[r2SCAN+D4] Ta2MoTe6 [C2/m]: bulk modulus = 35 GPa
[r2SCAN] Al2Fe4Ta(10-17) surface [R-3m]: work function = 4.67 eV
[r2SCAN] GaBe2Cu2Ni [I4/mmm]: shear modulus μ = 69 GPa, E-modulus = 178 GPa
[r2SCAN] BP [P42/mnm]: D_calc = 2.82 g/cc, energy above the convex hull of competing phases = 151 meV per atom, E_coh = 5.12 eV/atom; vs lab value: BP (F-43m): cohesive energy 5.04 eV per atom (heats of formation); BP (zincblende, F-43m): density 2.9693 g/cm³